At the r²SCAN level, CoRu4Ir4 (space group I4/mmm) shows an imaginary dielectric function ε<sub>2</sub> (interband only) at 0.5 eV of 207, an imaginary dielectric function ε<sub>2</sub> (interband only) at 0.75 eV of 114, an imaginary dielectric function ε<sub>2</sub> (interband only) at 1 eV of 89, an imaginary dielectric function ε<sub>2</sub> (interband only) at 1.25 eV of 69, an imaginary dielectric function ε<sub>2</sub> (interband only) at 1.5 eV of 58 and an imaginary dielectric function ε<sub>2</sub> (interband only) at 2 eV of 43.

According to r2SCAN+rVV10, MgLa<sub>3</sub>O (space group Pm-3m, cubic) has an imaginary dielectric function ε<sub>2</sub> (interband only) at 3 eV of 5.5 and an imaginary dielectric function ε<sub>2</sub> (interband only) at 5 eV of 3.6.

According to r²SCAN, V<sub>2</sub>HfH<sub>4</sub> (space group I4<sub>1</sub>/a, tetragonal) has an imaginary dielectric function ε<sub>2</sub> (interband only) at 0.5 eV of 68, an imaginary dielectric function ε<sub>2</sub> (interband only) at 0.75 eV of 48, an imaginary dielectric function ε<sub>2</sub> (interband only) at 1 eV of 39, an imaginary dielectric function ε<sub>2</sub> (interband only) at 1.25 eV of 31, an imaginary dielectric function ε<sub>2</sub> (interband only) at 1.5 eV of 27 and an imaginary dielectric function ε<sub>2</sub> (interband only) at 2 eV of 26.

At the r²SCAN level, BaMg6Cd2 (space group P4/mmm) shows an imaginary dielectric function ε<sub>2</sub> (interband only) at 3 eV of 5.0 and an imaginary dielectric function ε<sub>2</sub> (interband only) at 5 eV of 1.5.

At the r²SCAN level, Pt2ZrIn (space group Pmmn) shows an imaginary dielectric function ε<sub>2</sub> (interband only) at 3 eV of 14 and an imaginary dielectric function ε<sub>2</sub> (interband only) at 5 eV of 12.

At the r²SCAN level, RuMgSb (space group P4/nmm, tetragonal) shows an imaginary dielectric function ε<sub>2</sub> (interband only) at 0.5 eV of 4.7, an imaginary dielectric function ε<sub>2</sub> (interband only) at 0.75 eV of 2.9, an imaginary dielectric function ε<sub>2</sub> (interband only) at 1 eV of 6.1, an imaginary dielectric function ε<sub>2</sub> (interband only) at 1.25 eV of 17, an imaginary dielectric function ε<sub>2</sub> (interband only) at 1.5 eV of 14 and an imaginary dielectric function ε<sub>2</sub> (interband only) at 2 eV of 13.

According to r²SCAN, PdZr<sub>5</sub> (space group P4/mmm, tetragonal) has an imaginary dielectric function ε<sub>2</sub> (interband only) at 3 eV of 14 and an imaginary dielectric function ε<sub>2</sub> (interband only) at 5 eV of 8.7.

At the r²SCAN level, AlInCu<sub>2</sub>Rh<sub>2</sub>Zr<sub>2</sub> (space group P-4m2, tetragonal) shows an imaginary dielectric function ε<sub>2</sub> (interband only) at 3 eV of 15 and an imaginary dielectric function ε<sub>2</sub> (interband only) at 5 eV of 12.

According to r²SCAN, AlTiZrSc (space group P4/nmm, tetragonal) has an imaginary dielectric function ε<sub>2</sub> (interband only) at 3 eV of 13 and an imaginary dielectric function ε<sub>2</sub> (interband only) at 5 eV of 6.2.

According to r2SCAN+rVV10, BiInS2 (space group R-3m) has an imaginary dielectric function ε<sub>2</sub> (interband only) at 3 eV of 13 and an imaginary dielectric function ε<sub>2</sub> (interband only) at 5 eV of 5.9.

At the r2SCAN+rVV10 level, RhGeSe<sub>4</sub> (space group C2/m, monoclinic) shows an imaginary dielectric function ε<sub>2</sub> (interband only) at 0.5 eV of 31, an imaginary dielectric function ε<sub>2</sub> (interband only) at 0.75 eV of 17, an imaginary dielectric function ε<sub>2</sub> (interband only) at 1 eV of 11, an imaginary dielectric function ε<sub>2</sub> (interband only) at 1.25 eV of 12, an imaginary dielectric function ε<sub>2</sub> (interband only) at 1.5 eV of 13 and an imaginary dielectric function ε<sub>2</sub> (interband only) at 2 eV of 18.

At the r²SCAN level, InZn<sub>2</sub>Au<sub>5</sub> (space group Cmmm, orthorhombic) shows an imaginary dielectric function ε<sub>2</sub> (interband only) at 0.5 eV of 85, an imaginary dielectric function ε<sub>2</sub> (interband only) at 0.75 eV of 43, an imaginary dielectric function ε<sub>2</sub> (interband only) at 1 eV of 33, an imaginary dielectric function ε<sub>2</sub> (interband only) at 1.25 eV of 27, an imaginary dielectric function ε<sub>2</sub> (interband only) at 1.5 eV of 25 and an imaginary dielectric function ε<sub>2</sub> (interband only) at 2 eV of 17.

At the r²SCAN level, TiCo4Al3 (space group I4/mmm) shows an imaginary dielectric function ε<sub>2</sub> (interband only) at 3 eV of 17 and an imaginary dielectric function ε<sub>2</sub> (interband only) at 5 eV of 9.0.

According to r²SCAN, Au<sub>4</sub>YCa<sub>2</sub>Ba (space group R-3m, rhombohedral) has an imaginary dielectric function ε<sub>2</sub> (interband only) at 3 eV of 8.1 and an imaginary dielectric function ε<sub>2</sub> (interband only) at 5 eV of 6.0.

At the r²SCAN level, InZnZr (space group P6<sub>3</sub>/mmc, hexagonal) shows an imaginary dielectric function ε<sub>2</sub> (interband only) at 0.5 eV of 19, an imaginary dielectric function ε<sub>2</sub> (interband only) at 0.75 eV of 25, an imaginary dielectric function ε<sub>2</sub> (interband only) at 1 eV of 28, an imaginary dielectric function ε<sub>2</sub> (interband only) at 1.25 eV of 27, an imaginary dielectric function ε<sub>2</sub> (interband only) at 1.5 eV of 21 and an imaginary dielectric function ε<sub>2</sub> (interband only) at 2 eV of 17.

At the r²SCAN level, Cu<sub>6</sub>ScY<sub>5</sub> (space group Immm, orthorhombic) shows an imaginary dielectric function ε<sub>2</sub> (interband only) at 0.5 eV of 60, an imaginary dielectric function ε<sub>2</sub> (interband only) at 0.75 eV of 51, an imaginary dielectric function ε<sub>2</sub> (interband only) at 1 eV of 30, an imaginary dielectric function ε<sub>2</sub> (interband only) at 1.25 eV of 13, an imaginary dielectric function ε<sub>2</sub> (interband only) at 1.5 eV of 7.3 and an imaginary dielectric function ε<sub>2</sub> (interband only) at 2 eV of 6.3.

According to r²SCAN, Al<sub>3</sub>Ga<sub>8</sub>Zn<sub>2</sub> (space group Cmmm, orthorhombic) has an imaginary dielectric function ε<sub>2</sub> (interband only) at 0.5 eV of 192, an imaginary dielectric function ε<sub>2</sub> (interband only) at 0.75 eV of 114, an imaginary dielectric function ε<sub>2</sub> (interband only) at 1 eV of 78, an imaginary dielectric function ε<sub>2</sub> (interband only) at 1.25 eV of 61, an imaginary dielectric function ε<sub>2</sub> (interband only) at 1.5 eV of 55 and an imaginary dielectric function ε<sub>2</sub> (interband only) at 2 eV of 27.

According to r²SCAN, Zr<sub>2</sub>Hf (space group P-62m, hexagonal) has an imaginary dielectric function ε<sub>2</sub> (interband only) at 0.5 eV of 30, an imaginary dielectric function ε<sub>2</sub> (interband only) at 0.75 eV of 51, an imaginary dielectric function ε<sub>2</sub> (interband only) at 1 eV of 43, an imaginary dielectric function ε<sub>2</sub> (interband only) at 1.25 eV of 33, an imaginary dielectric function ε<sub>2</sub> (interband only) at 1.5 eV of 35 and an imaginary dielectric function ε<sub>2</sub> (interband only) at 2 eV of 28.

According to r²SCAN, InZnAu<sub>2</sub>Ba (space group I-4m2, tetragonal) has an imaginary dielectric function ε<sub>2</sub> (interband only) at 0.5 eV of 47, an imaginary dielectric function ε<sub>2</sub> (interband only) at 0.75 eV of 27, an imaginary dielectric function ε<sub>2</sub> (interband only) at 1 eV of 25, an imaginary dielectric function ε<sub>2</sub> (interband only) at 1.25 eV of 30, an imaginary dielectric function ε<sub>2</sub> (interband only) at 1.5 eV of 24 and an imaginary dielectric function ε<sub>2</sub> (interband only) at 2 eV of 17.

According to r²SCAN, ZnPt<sub>5</sub>Mg<sub>6</sub> (space group P2/m, monoclinic) has an imaginary dielectric function ε<sub>2</sub> (interband only) at 0.5 eV of 93, an imaginary dielectric function ε<sub>2</sub> (interband only) at 0.75 eV of 69, an imaginary dielectric function ε<sub>2</sub> (interband only) at 1 eV of 38, an imaginary dielectric function ε<sub>2</sub> (interband only) at 1.25 eV of 24, an imaginary dielectric function ε<sub>2</sub> (interband only) at 1.5 eV of 19 and an imaginary dielectric function ε<sub>2</sub> (interband only) at 2 eV of 17.

At the r2SCAN+rVV10 level, Y8SbP3Te4 (space group R-3m) shows an imaginary dielectric function ε<sub>2</sub> (interband only) at 3 eV of 7.1 and an imaginary dielectric function ε<sub>2</sub> (interband only) at 5 eV of 9.4.

According to r²SCAN, Bi<sub>2</sub>CuPd<sub>9</sub> (space group P4/mmm, tetragonal) has an imaginary dielectric function ε<sub>2</sub> (interband only) at 3 eV of 13 and an imaginary dielectric function ε<sub>2</sub> (interband only) at 5 eV of 5.7.

At the r²SCAN level, AuSrSi<sub>2</sub> (space group P2<sub>1</sub>/m, monoclinic) shows an imaginary dielectric function ε<sub>2</sub> (interband only) at 0.5 eV of 12, an imaginary dielectric function ε<sub>2</sub> (interband only) at 0.75 eV of 13, an imaginary dielectric function ε<sub>2</sub> (interband only) at 1 eV of 19, an imaginary dielectric function ε<sub>2</sub> (interband only) at 1.25 eV of 21, an imaginary dielectric function ε<sub>2</sub> (interband only) at 1.5 eV of 20 and an imaginary dielectric function ε<sub>2</sub> (interband only) at 2 eV of 18.

According to r²SCAN, InNiTh (space group P-62m, hexagonal) has an imaginary dielectric function ε<sub>2</sub> (interband only) at 0.5 eV of 48, an imaginary dielectric function ε<sub>2</sub> (interband only) at 0.75 eV of 36, an imaginary dielectric function ε<sub>2</sub> (interband only) at 1 eV of 39, an imaginary dielectric function ε<sub>2</sub> (interband only) at 1.25 eV of 42, an imaginary dielectric function ε<sub>2</sub> (interband only) at 1.5 eV of 29 and an imaginary dielectric function ε<sub>2</sub> (interband only) at 2 eV of 28.